DFT results

Crystal & Case & Functional & Remark & Result \\
\hline
thermally driven atomic layer deposition of TiSi$_{2}$ on TiSi$_{2}$(111) (C54 phase, Si termination) with the Ti(CH$_{3}$)Cl$_{3}$ half-cycle followed by the SiH$_{3}$CH$_{3}$ half-cycle & doses: 10 Pa for 2 s then 100 Pa for 10 s, with 5 s purges & a mean-field microkinetic model on optB88-vdW//rev-vdW-DF2 (worse than guessing on published processes) & this model missed its lab check; the model has no sink for the precursor's carbon, so any that stays limits growth; saturation is unsure, as dense layers rebuild the surface; no growth of TiSi2, with solid C favoured; that may be false, as this functional puts deposition too far uphill & net Si growth per cycle at 100 °C 0.00 atoms/nm²; net Ti growth per cycle at 100 °C 0.00 atoms/nm²; net Si growth per cycle at 200 °C 0.00 atoms/nm²; net Ti growth per cycle at 200 °C 0.00 atoms/nm²; net Si growth per cycle at 400 °C 0.00 atoms/nm²; net Ti growth per cycle at 400 °C 0.00 atoms/nm² \\
thermal atomic layer deposition of TaSi$_{2}$ from TaI$_{5}$ followed by SiH$_{3}$Cl on the Si-terminated TaSi$_{2}$(10$\bar{1}$2) surface & doses: 10 Pa for 2 s then 100 Pa for 10 s, with 5 s purges & a mean-field microkinetic model on RPBE//rev-vdW-DF2 (worse than guessing on published processes) & this model missed its lab check; growth from the precursor alone may be false; saturation is unsure, as dense layers rebuild the surface; no growth of TaSi2; that may be false, as this functional puts deposition too far uphill; not yet steady & net Si growth per cycle at 300 °C 0.036 atoms/nm²; net Ta growth per cycle at 300 °C 0.018 atoms/nm² \\
thermally activated (plasma-free) ALD of WSi$_{2}$ on tetragonal WSi$_{2}$(112) with Si termination, half-cycles in the order WF$_{6}$, Si$_{3}$H$_{8}$ & doses: 10 Pa for 2 s then 100 Pa for 10 s, with 5 s purges & a mean-field microkinetic model on rev-vdW-DF2 (worse than guessing on published processes) & this model missed its lab check; some by-products' volatility is assumed; saturation is unsure, as dense layers rebuild the surface; self-limited growth & net Si growth per cycle at 300 °C 17 atoms/nm²; net W growth per cycle at 300 °C 8.5 atoms/nm² \\